DFT results

Hf2Rh4Pt2B (space group I4/mmm) / DFT-r2SCAN / total DOS at the Fermi energy calculated with SOC 0.54 per eV per atom / atomization energy per atom with SOC 6.48 eV/atom